{"formula": "TiSi2O6 with an amorphous structure", "case": "reaction Ti-O + H2O → Ti-OH + H-O of one molecule with one Ti-O bond, at one 1.8 Å bond picked as typical, with the attacked Ti bonded to 5 O, and the leaving O to 1 Si and 1 Ti at an angle of 123° to the bond, in the product", "xc": "r2SCAN+rVV10", "remark": "a learned potential made the glass; other bonds change too; the attacked bond doesn't fully break", "net charge on the attacked Ti by Bader partitioning [e]": 2.32, "Bader effective charge of the departing O atom [e]": -1.47, "Bader charge on the O atom of the molecule [e]": -1.25, "q_Bader(transferred H) [e]": 0.67}